First-principles data

Be1 Cd3 Se1 Te3 in R3m, No. 160 by HSE06 → cell volume per atom 30.0 Å³/atom
ordered In0.8Ga0.2P0.8Sb0.2 in Imm2, No. 44 by PBEsol → G_VRH 29.69 GPa, Young's modulus (Voigt–Reuss–Hill average) 76.92 GPa, Poisson's ratio (Voigt–Reuss–Hill average) 0.295, Vickers hardness predicted by an empirical model 4.483 GPa, polycrystalline longitudinal elastic wave velocity v_l 4.537 km s⁻¹, transverse elastic wave velocity in the polycrystal 2.445 km s⁻¹